Computed values

Q: What does r2SCAN+rVV10 give for Si2Cl6 adsorbed on bare CoSi2(111), ending in a Si-Co-Si trilayer (coverage 0.91 per nm², reacted: split into Si2Cl5 (on Co) and Cl (on Co and Si), 1 Si-Cl bond opened) (remark: not checked against measurements; other products may be lower)?
A: The reactive adsorption energy from the gas (negative if exothermic) is -1.59 eV.

Task: estimate the r2SCAN result for the O-site F dopant in amorphous InGaZnO (In/Ga/Zn = 3/2/1) (O site originally coordinated by two Ga (1.85, 1.88 Å) and one In (2.20 Å), Fermi level at the CBM, referenced to ½F2 and ½O2) (remark: a learned potential made the glass; not checked against measurements; one site in one model; in a larger cell the conduction band may take its electrons).
Answer: energy of formation for charge state -1 1.70 eV

Task: estimate the optB88-vdW//rev-vdW-DF2 result for C2H4 adsorbed on Ru(10-11) (remark: the same calculation in rev-vdW-DF2 missed its lab check).
Answer: E_ads (negative if bound) -1.51 eV and ΔE_form (ref. CH4(g) and H2(g)) 0.81 eV

Q: What does a collision-limit estimate on ωB97M-V//PBE0-D3(BJ) give for the gas-phase reaction CdMe → Cd + Me (remark: not checked against measurements)?
A: The upper-bound log10 k(p→∞) at 200 °C, with k in s⁻¹ is 9.5, the upper-bound log10 k(p→∞) at 300 °C, with k in s⁻¹ is 10.5 and the upper-bound log10 k(p→∞) at 400 °C, with k in s⁻¹ is 11.2.

Task: estimate the transition-state theory on HSE06-D3(BJ)//r2SCAN+rVV10 result for the reaction SnH4(g) → SnH3* + H* (dissociative adsorption; SnH3 goes to the Ge atom and H to the Si atom) at the two atoms of one dimer (bare Si and bare Ge) on 2×1-reconstructed Si(001), otherwise H-terminated (periodic surface cell, 2.36 nm²) (remark: r2SCAN+rVV10 missed its lab check on barriers).
Answer: log₁₀ of the first-order rate constant for reaction from the adsorbed state, in s⁻¹, at 400 °C 11.5, log₁₀ of the first-order rate constant for reaction from the adsorbed state, in s⁻¹, at 600 °C 11.7, log₁₀ of the first-order rate constant for reaction from the adsorbed state, in s⁻¹, at 800 °C 11.8 and log₁₀ of the first-order rate constant for reaction from the adsorbed state, in s⁻¹, at 1000 °C 11.9

Q: What does HSE06 on r2SCAN+rVV10 geometries give for wurtzite AlN:B with 16.7% cation substitution and B columns running along the c axis (stress-free conditions, Al40B8N48 computational cell, 48 formula units reversing polarization by the lowest-barrier unconstrained path located) (remark: not checked against measurements)?
A: The transition-state energy for polarization switching, relative to the initial polar state is 87.7 meV per formula unit.

Q: What does r2SCAN+rVV10 give for free-standing monolayer 1H-MoS2 with one Nb_Mo substitutional defect and one adsorbed Al atom (saddle-point geometry for through-sheet diffusion)?
A: The atom–sheet distance, measured from the sheet's mid-plane is 0.55 angstrom, the QTAIM charge of Al is 2.19 e, the Hirshfeld magnetic moment of Al is 0.07 Bohr magnetons, the M_tot is 0 Bohr magnetons, the shortest aluminum–sulfur distance is 2.12 angstrom and the shortest aluminum–molybdenum distance is 2.42 angstrom.

Task: estimate the r2SCAN+rVV10 result for the reaction Si-N + H2O → Si-OH + H-N of one molecule with one Si-N bond in Si44N62H26 model of a-SiN:H with 20% hydrogen content (at one 1.79 Å bond picked for a low transition state and for a low product, with the attacked Si bonded to 1 H and 3 N, and the leaving N to 1 H and 2 Si at angles of 109° and 136° to the bond) (remark: not checked against measurements; the glass is a bond-switching model; includes a lasting rearrangement of the glass).
Answer: energy of the pre-reaction complex relative to the gas-phase molecule and the bare glass -0.73 eV